Calculated properties

1. h-ScN [P63/mmc]: AM05 calculated Eg^dir 1.104 eV; vs expt.: ScN (rock-salt, Fm-3m): smallest direct gap 2.1 eV
2. NbMoS2Se2 [#187], -3% equibiaxial strain in (0001): GFN1-xTB (tight binding) (remark: doubtful: it relaxed to a cell whose proportions differ from the given one's by over 8%) V/N 16.7 Å³ per atom
3. Co2Cu2InAl [#187]: PET-OMat-S (machine-learned potential) incompressibility 125 GPa
4. SrSc2TiO6 [R32]: SevenNet-l3i5 (machine-learned potential) (remark: without LO-TO splitting) highest-frequency Γ mode without LO–TO splitting 726 1/cm
5. IrCu [P-6m2]: GGA-PBE (ρλ)_ab 6.023 10⁻¹⁶ Ω m², ρλ along the c-axis 8.969 10⁻¹⁶ Ω m², Hill-averaged Poisson ratio 0.335, aggregate compressional wave velocity VP 4.730 km/s, transverse elastic wave velocity in the polycrystal 2.354 km/s, Debye temperature from elastic constants 329.9 K
6. AcCl3 [P63/m]: r²SCAN density 4.709 g/cc, nearest-neighbor distance averaged over all atoms 3.040 angstrom, cell length a 7.710 angstrom, unit-cell edge length c 4.567 angstrom, ⟨d⟩ from the Cl site to its 3 NNs 3.049 angstrom; vs expt.: density 4.81 g/cm³, a = 7.64, c = 4.56 Å (hexagonal)
7. La2GaYO6 [R-3]: GGA-PBE formation energy -3.01 eV atom⁻¹
8. ordered Sc0.5Al0.5N [#156]: GGA-PBE lowest zone-center optical phonon frequency (negative if imaginary) 82.37 1/cm, relative permittivity εr (electronic contribution, averaged over directions) 5.762, directionally averaged long-wavelength refractive index 2.401, signed birefringence (nε − nω) -0.019
9. Mg4GeSiO8 [#82]: r²SCAN electron effective mass 0.39 mₑ
10. PbO, nanosheet: HSE calculated Eg^dir 3.519 eV
11. Sb2Sn2O7 [Fd-3m]: HSE06@PBE calculated bandgap 3.10 eV
12. CaWO4 [I41/a], at 6 GPa: HSEsol calculated bandgap 5.63 eV
13. GeS, nanosheet, +1% in-plane biaxial strain: GGA-PBE EA 3.31 eV
14. Ba2MnCoO6 [#123]: GGA-PBEsol formation energy -2.03 eV atom⁻¹
15. CaAu2O4 [#88], keeping the SrAu2O4 lattice: GGA-PBEsol calculated bandgap 1.50 eV
16. LiBiO3 [#167]: GGA-PBEsol formation energy -1.21 eV atom⁻¹
17. Ca2In2O5 [#15]: GGA-PBEsol electron effective mass 0.22 mₑ
18. ZrC [#186], P63mc (form 2) before relaxation: RPBE (remark: doubtful: it includes the strain energy of another functional's geometry) ΔE relative to P63mc (form 1) 8.04 meV atom⁻¹
19. Sn4S3SeTe4 [#156]: revPBE+D3(BJ) (remark: doubtful: the average over energy may be far from the value at the Fermi level itself, and can even change the other way) D(E) averaged from about 0.4 eV below to about 0.4 eV above EF 0.392 states/eV per atom
20. rock-salt AgF, [001] axis strained by +2.4%, remaining dimensions unchanged: revPBE (remark: doubtful) D(E) averaged from about 0.2 eV below to about 0.2 eV above EF 0.151 states/eV per atom
21. PbSi3C3Sn [P3m1]: rev-vdW-DF2 density 6.067 g/cc, nearest-neighbor distance averaged over all atoms 2.064 angstrom, cell length a 3.137 angstrom, unit-cell edge length c 14.33 angstrom, mean first-shell distance ⟨R⟩ for the Pb site 2.811 angstrom
22. Cd2Zn3Se4Te [Imm2], +3% biaxial strain in the (001) plane: LDA calculated Eg^dir 0.255 eV
23. La2ReO5 [#87], uniaxial strain ε = -1% along [110]: PET-OMAD-S (machine-learned potential) E(ε) − E(0) 0.633 meV atom⁻¹, tension-positive uniaxial stress -0.780 GPa
24. ordered W0.5Mo0.5Te2 [#187], uniaxial strain ε = +1.6% along [1-100]: rev-vdW-DF2 (remark: without LO-TO splitting) highest-frequency Γ mode without LO–TO splitting 281 1/cm
25. Pd4Se [P-421c], +1.5% uniaxial strain along [001], other dimensions held: r²SCAN D(E) averaged from about 0.2 eV below to about 0.2 eV above EF 0.470 states/eV per atom, E(ε) − E(0) 1.917 meV atom⁻¹, tension-positive uniaxial stress 2.545 GPa
26. TiNbAlC [#164], uniaxial strain ε = +1.2% along [1-100]: GGA-PBEsol V/N 14.2 Å³ per atom
27. gamma-TiH [#131], under an applied pressure of 5 GPa: GGA-PBE D(E) averaged from about 0.2 eV below to about 0.2 eV above EF 0.572 states/eV per atom, mean Fermi speed 2.496 10⁵ m/s
28. Sn3Si7 [R3m], -0.75% biaxial strain in the (0001) plane: MACE-MPA-0 (machine-learned potential) E(ε) − E(0) 1.189 meV atom⁻¹, mean in-plane stress (negative in compression) -1.037 GPa
29. ReSSe [#160]: PW91 (remark: doubtful: it includes the strain energy of another functional's geometry) formation energy -0.18 eV atom⁻¹
30. 1T-HfS2, -3.6% equibiaxial strain in (0001): PET-OMat-S+D3(BJ) (machine-learned potential) E(ε) − E(0) 32.55 meV atom⁻¹, mean in-plane stress (negative in compression) -6.867 GPa
31. MgCu3O4 [#8]: SevenNet-0 (machine-learned potential) V/N 11.8 Å³ per atom
32. Sb2Se3 [#62], uniaxial strain ε = -1.5% along [010]: PBE+D3(BJ) longest center-to-vertex distance in the Sb coordination polyhedron 3.105 angstrom, average Poisson strain 0.498 %